[MACE-MPA-0 (machine-learned potential)] hexagonal Sc2ZrAl6 in P6/mmm, hexagonal, tantalum substituting for zirconium, on 1 of 6 sublattice sites: energy of substitution = 1.42 eV
[r2SCAN-L] tetragonal Ba2Au7Bi in P-4m2, tetragonal, lead substituting for bismuth, on 1 of 4 sublattice sites (remark: doubtful: it includes the strain energy of another functional's geometry): energy of substitution = 0.02 eV
[r2SCAN] Ruddlesden–Popper Sr3Ti2O7 in I4/mmm, S substituting for O (site 1 of 3), 1 in 28: energy of substitution = 4.16 eV
[rVV10] hexagonal Sb2Te in P-3m1, trigonal, phosphorus substituting for tellurium (6-fold site), on 1 of 12 sublattice sites: energy of substitution = 0.79 eV